Computed values

HSE predicts that Ag₂Zn₂In₂Se₅S (P1) (remark: doubtful: it includes the strain energy of another functional's geometry) has a mixing enthalpy with respect to Cm AgZnInS₃ and Cm AgZnInSe₃ of 3.682 meV per atom.
HSE predicts that AgZnInSeS₂ (P1) (remark: doubtful: it includes the strain energy of another functional's geometry) has a mixing enthalpy with respect to Cm AgZnInS₃ and Cm AgZnInSe₃ of 4.486 meV per atom.
MS2 predicts that Ag₂Zn₂In₂Se₃S₃ (P1) (remark: doubtful: it includes the strain energy of another functional's geometry) has a mixing enthalpy with respect to Cm AgZnInS₃ and Cm AgZnInSe₃ of 4.300 meV per atom.